At the r²SCAN level, the (H_i + Al_Si) complex in 4H-silicon carbide (#186) (4H host, defect of charge 0 at the Si site having 4 C atoms between 1.88 and 1.89 Å away) (remark: such values missed their lab check) shows a C 1s XPS binding energy shift from the pristine host (initial-state approximation, one atom 1.7 Å away from the defect center) of 0.56 eV, a C 1s XPS binding energy shift from the pristine host (initial-state approximation, one atom 1.9 Å away from the defect center) of -0.41 eV, a mean initial-state C 1s binding energy shift of 2 atoms at 2.3 Å from the defect centre, relative to the pristine crystal of -0.55 eV, a mean initial-state Si 2p binding energy shift of 2 atoms at 2.8 Å from the defect centre, relative to the pristine crystal of 0.05 eV, a mean initial-state Si 2p binding energy shift of 2 atoms at 2.9 Å from the defect centre, relative to the pristine crystal of -0.06 eV and a Si 2p XPS binding energy shift from the pristine host (initial-state approximation, one atom 3.0 Å away from the defect center) of 0.23 eV.